Computed values

| crystal | space group | case | theory | remark | result | measured |
|---|---|---|---|---|---|---|
| Ba2YHO3 | P4/nmm | - | HSE06 | - | calculated smallest valence-to-conduction band separation at the same k-point 4.63 eV | - |
| K2Zn3Te4 | C222, no. 21 | - | HSEsol | - | V/N 30 Å3/atom | - |
| BaPa2TiN5 | Immm, no. 71 | - | r²SCAN | - | ΔE_f -1.7 eV per atom | - |
| OsReO4 | P21212, no. 18 | - | r²SCAN | - | D_calc 11.79 g cm⁻³; energy relative to the most stable decomposition products 90 meV per atom; cohesive energy per atom 5.85 eV per atom; density of states at the Fermi energy 0.08 per eV per atom | - |
| CuNi(TeO3)2 | P21/c, no. 14 | - | a study of an altermagnet's splitting in HSE06 (with r2SCAN's k-mesh correction) | from a coarse k-mesh | HSE06 mean altermagnetic band splitting 0.060 eV | - |
| AgInTe2 | Cmmm | - | r2SCAN+rVV10 | - | total magnetic moment per atom 0.0 μB per atom | - |
| SrRu3Rh3As4 | P-6m2 | - | PBE | - | shear modulus μ 79 GPa; E-modulus 206 GPa | - |
| TaVSi | I4/mmm, no. 139 | - | r²SCAN | - | total magnetic moment per atom 0.0 μB per atom | - |
| C3O3N3Br3 | Cm, no. 8 | - | r2SCAN+D4 | - | total magnetic moment per atom 0.0 μB per atom | - |
| Pr5Si3O9N3 | P63/m, no. 176 | - | r²SCAN | - | D_calc 5.36 g cm⁻³ | - |
| CoNi5In2 | Amm2 | double counting: fixed, kelvin: 600 | PBEsol+DMFT at 600 K with a fixed double counting, paramagnetic | - | DMFT bandgap E_g in the PM phase 0.0 eV; effective mass enhancement from dynamical mean-field theory 2.1; Sommerfeld parameter γ per f.u. in dynamical mean-field theory (DMFT) 83.3 mJ/(mol K²); largest PM-state long-lived site magnetic moment along one axis calculated with DMFT 1.1 μ_B; largest equal-time local moment along one axis in DMFT 1.64 μ_B | - |
| BeIn2Cl4 | P21, no. 4 | - | PBE | - | ΔE_f -1.2 eV per atom | - |
| KCuVO4 | I-4, no. 82 | - | r²SCAN | - | calculated E_g 1.0 eV | - |
| YBeO2F | C2221 | - | HSE06 | - | calculated E_g 5.4 eV | - |
| Tl2HfCl6 | Fm-3m | - | r²SCAN | - | D_calc 5.24 g cm⁻³; energy relative to the most stable decomposition products -91 meV per atom; cohesive energy per atom 3.82 eV per atom | density = 5.25 g/cm³ |
| LiCo2Sn | Fm-3m | double counting: fixed, kelvin: 600 | PBEsol+DMFT at 600 K with a fixed double counting, paramagnetic | - | DMFT bandgap E_g in the PM phase 0.0 eV; effective mass enhancement from dynamical mean-field theory 1.8; Sommerfeld parameter γ per f.u. in dynamical mean-field theory (DMFT) 9.0 mJ/(mol K²); largest PM-state long-lived site magnetic moment along one axis calculated with DMFT 0.3 μ_B; largest equal-time local moment along one axis in DMFT 1.44 μ_B | - |
| Li3Co2RuO6 | C2/m, no. 12 | - | r²SCAN | - | D_calc 5.47 g cm⁻³; energy relative to the most stable decomposition products 59 meV per atom; cohesive energy per atom 4.74 eV per atom | - |
| CrPSe4 | C2/m, no. 12 | - | r2SCAN+rVV10 | - | total magnetic moment per atom 0.0 μB per atom | - |
| VMnB2 | P21/m | - | r²SCAN | - | D_calc 6.03 g cm⁻³; energy relative to the most stable decomposition products 75 meV per atom; cohesive energy per atom 5.69 eV per atom; density of states at the Fermi energy 0.43 per eV per atom | - |
| GaHfSe3 | P3m1 | - | mBJ | - | calculated minimum direct gap minus fundamental gap with the modified Becke–Johnson potential 0.94 eV | - |
| W3CoB3 | Cmcm, no. 63 | - | PBE | - | ΔE_f -0.4 eV per atom | - |
| LaYAu2Ge2 | P-6m2, no. 187 | - | r²SCAN | - | shear modulus μ 42 GPa; E-modulus 109 GPa | - |
| TiFe2NiSi3 | C2/m | - | r²SCAN | - | V/N 12 Å3/atom | - |
| VFeRh | I4mm, no. 107 | - | r²SCAN | - | ΔE_f -0.2 eV per atom | - |